Calculated properties

According to PBE, a neutral vacant oxygen site (Va_O) (site 2 of 2) in hollandite KIr4O8 in I4/m, #87 (26-atom supercell, referenced to the pure elements) has a defect formation energy of 2.6 eV.